Within scalar-relativistic ωB97M-V, an isolated pair of neutral Mg and Ni atoms (lowest electronic state found, head-on collision, by centre-of-mass energy) (remark: not checked against measurements) is found to have a distance of closest approach at 1000 eV of 0.4344 Å and a distance of closest approach at 3000 eV of 0.2875 Å.
Within scalar-relativistic CCSD(T), an isolated pair of neutral Br and Y atoms (lowest electronic state found, head-on collision, by centre-of-mass energy) (remark: not checked against measurements; less sure, as one determinant describes the pair poorly) is found to have a distance of closest approach at 100 eV of 1.154 Å.
Within scalar-relativistic ωB97M-V, a free pair of neutral cadmium and iridium atoms (lowest electronic state found, head-on collision, by centre-of-mass energy) (remark: not checked against measurements; lacks spin-orbit coupling, which matters here) is found to have a distance of closest approach at 1 eV of 2.135 Å, a distance of closest approach at 3 eV of 1.987 Å, a distance of closest approach at 10 eV of 1.770 Å, a distance of closest approach at 30 eV of 1.521 Å and a distance of closest approach at 100 eV of 1.238 Å.
an isolated pair of neutral Xe and La atoms (lowest electronic state found, head-on collision, by centre-of-mass energy) was studied in scalar-relativistic LDA (remark: not checked against measurements), where its distance of closest approach at 1 eV equals 2.577 Å, its distance of closest approach at 3 eV equals 2.341 Å, its distance of closest approach at 10 eV equals 2.025 Å, its distance of closest approach at 30 eV equals 1.715 Å, its distance of closest approach at 100 eV equals 1.354 Å and its distance of closest approach at 300 eV equals 1.032 Å.
Within scalar-relativistic LDA, a free pair of neutral chromium and tin atoms (lowest electronic state found, head-on collision, by centre-of-mass energy) (remark: not checked against measurements) is found to have a distance of closest approach at 1 eV of 1.910 Å, a distance of closest approach at 3 eV of 1.803 Å, a distance of closest approach at 10 eV of 1.611 Å, a distance of closest approach at 30 eV of 1.384 Å, a distance of closest approach at 100 eV of 1.105 Å and a distance of closest approach at 300 eV of 0.843 Å.
a free pair of neutral rhenium and bismuth atoms (lowest electronic state found, head-on collision, by centre-of-mass energy) was studied in scalar-relativistic r2SCAN (remark: not checked against measurements; lacks spin-orbit coupling, which matters here), where its distance of closest approach at 1 eV equals 2.083 Å, its distance of closest approach at 3 eV equals 1.992 Å, its distance of closest approach at 10 eV equals 1.819 Å, its distance of closest approach at 30 eV equals 1.596 Å and its distance of closest approach at 100 eV equals 1.305 Å.
an isolated pair of neutral Cr and Te atoms (lowest electronic state found, head-on collision, by centre-of-mass energy) was studied in scalar-relativistic LDA (remark: not checked against measurements), where its distance of closest approach at 1000 eV equals 0.613 Å and its distance of closest approach at 3000 eV equals 0.4348 Å.
Within scalar-relativistic LDA, a free pair of neutral helium and nitrogen atoms (lowest electronic state found, head-on collision, by centre-of-mass energy) (remark: not checked against measurements) is found to have a distance of closest approach at 1000 eV of 0.114 Å and a distance of closest approach at 3000 eV of 0.0506 Å.